Calculated properties

Calculations on a (101)-oriented film of Ti4PtZn (thickness t ≈ 9 Å) with DFT (LDA) yield a work function φ of 3.49 eV.

Calculations on a (10-10)-oriented surface of hexagonal Ca2Pd6Ge3 [P-62m, hexagonal] (t_film = 12.6 Å) with DFT-HSE06 yield a work function φ of 3.63 eV.

Calculations on a (100)-oriented surface of tetragonal U2Pd2In [P4/mbm, tetragonal] (t_film = 3.7 Å) with SOGGA yield a work function φ of 3.58 eV.

With DFT-HSE06, we obtain for a (0001)-oriented surface of rhombohedral Au3AgSn3 [R-3, rhombohedral] (t_film = 11.5 Å) a work function φ of 4.34 eV.

With WC, we obtain for the (010) surface of Ca5LaN4 [C2/m] (5.4 Å film) a work function φ of 1.10 eV.

With DFT-HSE06, we obtain for a (100)-oriented surface of orthorhombic TaNb3C2 [Pmn21, orthorhombic] (t_film = 4.6 Å) a work function φ of 3.47 eV.

With DFT-PBEsol, we obtain for a (10-10)-oriented surface of trigonal IST (In3SbTe2) [P-3m1, trigonal] (t_film = 3.7 Å) a work function φ of 4.43 eV.

With DFT-PBEsol, we obtain for a (11-20)-oriented surface of trigonal MgCrF6 [P312, trigonal] (t_film = 12.0 Å) a work function φ of 8.21 eV.

With r2SCAN+SOC, we obtain for a (100)-oriented surface of tetragonal lanthanum platinum borocarbide (LaPt2B2C) [I4/mmm, tetragonal] (t_film = 5.8 Å) a work function φ of 4.11 eV.

With DFT-HSE06, we obtain for a (100)-oriented surface of monoclinic cobalt digermanide (CoGe2) [C2/m, monoclinic] (t_film = 14.4 Å) a work function φ of 4.60 eV.

With DFT-PBEsol, we obtain for a (110)-oriented surface of monoclinic YCuSi3 [P2/m, monoclinic] (t_film = 8.4 Å) a work function φ of 4.02 eV.

With DFT-r2SCAN, we obtain for a (001)-oriented surface of orthorhombic dihafnium nitride (Hf2N) [Pnnm, orthorhombic] (t_film = 8.0 Å) a work function φ of 3.29 eV.

Calculations on the (11-20) surface of CuCrS2 [R3m] (3.5 Å film) with SCAN yield a work function φ of 5.08 eV.

With SCAN+rVV10, we obtain for a (010)-oriented surface of monoclinic Ca2PtAu [P21/m, monoclinic] (t_film = 8.8 Å) a work function φ of 3.15 eV.

With DFT-PBEsol, we obtain for a (11-20)-oriented surface of hexagonal AuAg [P-6m2, hexagonal] (t_film = 8.6 Å) a work function φ of 4.68 eV.

Calculations on a (11-20)-oriented surface of rhombohedral LaYGeSe [R3m, rhombohedral] (t_film = 6.3 Å) with HSE12s yield a work function φ of 3.39 eV.

Calculations on a (100)-oriented surface of tetragonal URh2Ge2 [P4/nmm, tetragonal] (t_film = 8.3 Å) with DFT-r2SCAN (remark: not the ground state) yield a work function φ of 4.32 eV.

With r2SCAN+SOC, we obtain for a (110)-oriented surface of tetragonal PdAuIn2 [P4/mmm, tetragonal] (t_film = 4.7 Å) (remark: doubtful: the k-mesh, or the interpolation on it, may be too coarse) a work function φ of 4.48 eV.

With DFT-PBEsol, we obtain for the (11-20) surface of LaNiCu2 [R3m] (8.2 Å film) a work function φ of 3.63 eV.

Calculations on a (10-10)-oriented surface of trigonal MgYAl4 [P-3m1, trigonal] (t_film = 9.5 Å) with HSEsol (remark: doubtful) yield a work function φ of 3.44 eV.

Calculations on the (100) surface of Zr2Al3 [Fdd2] (11.9 Å film) with DFT-PBEsol yield a work function φ of 3.88 eV.

With DFT-r2SCAN, we obtain for a (110)-oriented surface of monoclinic In3Ga2Sn2 [C2/m, monoclinic] (t_film = 9.1 Å) a work function φ of 3.98 eV.

Calculations on a (110)-oriented surface of tetragonal Sc5FeZn4 [P4/mmm, tetragonal] (t_film = 6.8 Å) with HSE12 (remark: doubtful) yield a work function φ of 3.92 eV.

With DFT (LDA), we obtain for a (11-20)-oriented surface of trigonal SrAu2AgZn2 [P-3m1, trigonal] (t_film = 4.5 Å) (remark: doubtful) a work function φ of 3.69 eV.